Computed values

Compound & System & Functional & Remark & Result \\
\hline
amorphous mixed oxide of indium, gallium and zinc in the atomic proportions 4:2:3 & O atom (bonded to 2 In and 1 Ga; 2.78 Å from the defect) at an O vacancy holding one H (charge +1; as H on metal; the missing O was bonded to 3 In; nearest metals In at 2.0 Å, In at 2.2 Å, In at 2.2 Å, Ga at 3.0 Å and Zn at 3.1 Å) & r2SCAN & such values missed their lab check; a learned potential made the glass & quadrupole coupling C_Q of ¹⁷O 6.02 MHz; field-gradient asymmetry η 0.52 \\
amorphous In-Zn oxide (In:Zn = 1:3) & O atom (bonded to 2 In and 2 Zn; 2.60 Å from the defect) at interstitial H (charge -1; as H on metal; nearest metals In at 2.0 Å, In at 2.1 Å, Zn at 2.4 Å, Zn at 2.6 Å and Zn at 2.7 Å) & r2SCAN & such values missed their lab check; a learned potential made the glass; usually not the lowest form at this charge & quadrupole coupling C_Q of ¹⁷O 1.60 MHz; field-gradient asymmetry η 0.86 \\
amorphous gallium zinc oxide with an atomic Ga:Zn ratio of 1:1 & O atom (bonded to 1 Ga and 2 Zn at 1.80 to 1.93 Å) (the lower in coupling of 2 such), quenched structure 1, no defects & HSE06 on r2SCAN geometries & such values missed their lab check; a learned potential made the glass & quadrupole coupling C_Q of ¹⁷O 4.85 MHz \\
InGaZnO₄ (amorphous) & O atom (bonded to 2 In, 1 Ga and 1 Zn; 3.16 Å from the defect) at an O vacancy holding two H (charge 0; as two H on metals; the missing O was bonded to 1 Ga and 3 Zn; nearest metals Zn at 1.7 Å, Zn at 1.9 Å, Zn at 2.5 Å, Ga at 3.1 Å and In at 3.4 Å) & r2SCAN & such values missed their lab check; a learned potential made the glass & quadrupole coupling C_Q of ¹⁷O 2.83 MHz; field-gradient asymmetry η 0.25 \\
amorphous mixed oxide of indium, gallium and zinc in the atomic proportions 3:2:1 & O atom (bonded to 3 In; 3.72 Å from the defect) at an O vacancy holding two H (charge 0; as two H on metals; the missing O was bonded to 2 In and 1 Zn; nearest metals In at 2.0 Å, Zn at 2.3 Å, In at 2.4 Å, Ga at 2.8 Å and Ga at 3.4 Å) & LAK on r2SCAN geometries & such values missed their lab check; a learned potential made the glass & quadrupole coupling C_Q of ¹⁷O 4.52 MHz \\
amorphous mixed oxide of indium, gallium and zinc in the atomic proportions 2:2:1 & O atom (bonded to 2 In and 1 Ga at 1.89 to 2.25 Å), quenched structure 6, no defects & r2SCAN with semicore states & such values missed their lab check; a learned potential made the glass & quadrupole coupling C_Q of ¹⁷O 4.44 MHz \\
amorphous In-Zn oxide (In:Zn = 1:1) & O atom (bonded to 1 In and 3 Zn; 3.94 Å from the defect) at interstitial H (charge +1; as a hydroxyl; nearest metals Zn at 2.4 Å, In at 2.5 Å, Zn at 2.6 Å, In at 2.6 Å and In at 2.7 Å) & HSE06 on r2SCAN geometries & such values missed their lab check; a learned potential made the glass & quadrupole coupling C_Q of ¹⁷O -3.67 MHz \\
amorphous In-Ga-Zn oxide (In:Ga:Zn = 3:1:2) & O atom (bonded to 3 In and 1 Zn at 1.96 to 2.27 Å), defect-free, quenched sample 1 & HSE06 on r2SCAN geometries & such values missed their lab check; a learned potential made the glass & quadrupole coupling C_Q of ¹⁷O -1.37 MHz \\
amorphous In-Ga oxide (In:Ga = 3:1) & O atom (bonded to 3 In; 3.32 Å from the defect) at an O vacancy holding one H (charge +1; as H on metal; the missing O was bonded to 3 In and 1 Ga; nearest metals Ga at 1.7 Å, In at 2.2 Å, In at 2.5 Å, Ga at 3.3 Å and In at 3.4 Å) & HSE06 on r2SCAN geometries & such values missed their lab check; a learned potential made the glass & quadrupole coupling C_Q of ¹⁷O 5.87 MHz \\
amorphous In-Ga oxide (In:Ga = 1:5) & O atom (bonded to 3 Ga at 1.85 to 2.03 Å), defect-free, quenched sample 2 & r2SCAN with semicore states & such values missed their lab check; a learned potential made the glass & quadrupole coupling C_Q of ¹⁷O 5.63 MHz \\
amorphous indium zinc oxide with an atomic In:Zn ratio of 1:5 & O atom (bonded to 3 Zn; to 4 Zn without the defect; 2.82 Å from the defect) at an O vacancy holding one H (charge +1; as H on metal; the missing O was bonded to 4 Zn; nearest metals Zn at 1.8 Å, Zn at 1.8 Å, Zn at 2.4 Å, Zn at 2.9 Å and Zn at 3.1 Å) & r2SCAN & such values missed their lab check; a learned potential made the glass & quadrupole coupling C_Q of ¹⁷O -2.55 MHz; field-gradient asymmetry η 0.64 \\
Ga₂O₃ (amorphous) & O atom (bonded to 3 Ga; 2.38 Å from the defect) at an O vacancy holding two H (charge 0; as two H on metals; the missing O was bonded to 3 Ga; nearest metals Ga at 1.6 Å, Ga at 1.8 Å, Ga at 2.7 Å, Ga at 2.8 Å and Ga at 3.4 Å) & LAK on r2SCAN geometries & such values missed their lab check; a learned potential made the glass & quadrupole coupling C_Q of ¹⁷O 5.43 MHz \\
amorphous mixed oxide of indium, gallium and zinc in the atomic proportions 2:1:1 & O atom (bonded to 2 In and 1 Ga at 1.86 to 2.15 Å), quenched structure 4, no defects & HSE06 on r2SCAN geometries & such values missed their lab check; a learned potential made the glass & quadrupole coupling C_Q of ¹⁷O 5.42 MHz \\
amorphous mixed oxide of indium, gallium and zinc in the atomic proportions 1:1:4 & O atom (bonded to 1 In, 1 Ga and 2 Zn; 3.27 Å from the defect) at an O vacancy holding one H (charge -1; as H on metal; the missing O was bonded to 1 Ga and 2 Zn; nearest metals Zn at 1.6 Å, Zn at 1.7 Å, Zn at 2.1 Å, Zn at 2.2 Å and Zn at 3.3 Å) & LAK on r2SCAN geometries & such values missed their lab check; a learned potential made the glass; it may ionize in a larger cell; metals trap two of the electrons, and in HSE06 such forms are almost never as stable as charge +1; includes a lasting rearrangement of the glass; the sign means little, as η is near 1 & quadrupole coupling C_Q of ¹⁷O -3.08 MHz \\
amorphous In-Ga-Zn oxide (In:Ga:Zn = 1:1:2) & O atom (bonded to 2 In and 2 Zn; 3.17 Å from the defect) at an O vacancy holding two H (charge 0; as two H on metals; the missing O was bonded to 1 In, 1 Ga and 2 Zn; nearest metals In at 1.9 Å, Zn at 2.4 Å, Zn at 2.4 Å, Ga at 2.7 Å and Zn at 3.4 Å) & r2SCAN & such values missed their lab check; a learned potential made the glass; includes a lasting rearrangement of the glass & quadrupole coupling C_Q of ¹⁷O -2.93 MHz; field-gradient asymmetry η 0.60 \\
amorphous In2O3 & O atom (bonded to 4 In; 2.61 Å from the defect) at an O vacancy holding one H (charge -1; as H on metal; the missing O was bonded to 3 In; nearest metals In at 1.4 Å, In at 1.9 Å, In at 2.3 Å, In at 3.1 Å and In at 3.8 Å) & LAK on r2SCAN geometries & such values missed their lab check; a learned potential made the glass; metals trap two of the electrons, and in HSE06 such forms are almost never as stable as charge +1; the sign means little, as η is near 1 & quadrupole coupling C_Q of ¹⁷O 1.99 MHz \\
amorphous In-Ga oxide (In:Ga = 1:1) & O atom (bonded to 1 In and 2 Ga at 1.82 to 2.20 Å), defect-free, quenched sample 2 & r2SCAN with semicore states & such values missed their lab check; a learned potential made the glass & quadrupole coupling C_Q of ¹⁷O 4.27 MHz \\
amorphous In-Ga-Zn oxide (In:Ga:Zn = 5:1:6) & O atom (bonded to 2 In and 2 Zn at 2.07 to 2.24 Å), defect-free, quenched sample 4 & r2SCAN & such values missed their lab check; a learned potential made the glass & quadrupole coupling C_Q of ¹⁷O -3.83 MHz; field-gradient asymmetry η 0.68 \\
amorphous indium zinc oxide with an atomic In:Zn ratio of 1:2 & O atom (bonded to 2 In and 2 Zn; 3.03 Å from the defect) at interstitial H (charge -1; as a hydroxyl; nearest metals Zn at 2.5 Å, Zn at 2.5 Å, In at 2.5 Å, Zn at 2.6 Å and Zn at 2.8 Å) & HSE06 on r2SCAN geometries & such values missed their lab check; a learned potential made the glass; metals trap two of the electrons, and in HSE06 such forms are almost never as stable as charge +1 & quadrupole coupling C_Q of ¹⁷O 2.66 MHz \\
amorphous mixed oxide of indium, gallium and zinc in the atomic proportions 1:3:2 & O atom (bonded to 1 In, 1 Ga and 1 Zn; 2.96 Å from the defect) at an O vacancy (charge 0; the missing O was bonded to 3 Ga; nearest metals Ga at 1.4 Å, Ga at 1.7 Å, Ga at 1.9 Å, Zn at 3.5 Å and Zn at 3.5 Å) & r2SCAN & such values missed their lab check; a learned potential made the glass & quadrupole coupling C_Q of ¹⁷O 4.65 MHz; field-gradient asymmetry η 0.49 \\